Calculated properties

MoW₂Pt₆Cu₃ in #65; HSE06 (remark: doubtful: it includes the strain energy of another functional's geometry); ΔHf -0.32 eV atom⁻¹
Hf6GaBi2 in P-62m; HSE06; ΔHf -0.37 eV atom⁻¹
Ag₄Hg₂SiGeS₈ in #6; r2SCAN; ΔHf -0.36 eV atom⁻¹
Ni₆AuAg₃Sn₂ in #156; r2SCAN; ΔHf 0.09 eV atom⁻¹
GaSBr in #31, two-dimensional structure, 1L; r2SCAN+D3(BJ); ΔHf -0.98 eV atom⁻¹
Cs₂InBiI₆ in #148; r2SCAN+D3(BJ); ΔHf -1.27 eV atom⁻¹
Ta₂WMn in #51; AM05; ΔHf -0.14 eV atom⁻¹
IrCuO₄ in #109; LDA (remark: doubtful: it includes the strain energy of another functional's geometry); ΔHf -0.99 eV atom⁻¹
Sc₂Fe₂CSn₂ in #12; PBEsol; ΔHf -0.42 eV atom⁻¹
Mg₂La₈Ag₄ZnCu in #10; r2SCAN; ΔHf -0.21 eV atom⁻¹
CuAgAu₂In₂Al₂Te₈ in #5; r2SCAN+D3(BJ); ΔHf -0.31 eV atom⁻¹
Ti₂Co₃NiSi₂Ge₂ in #5; PBEsol; ΔHf -0.53 eV atom⁻¹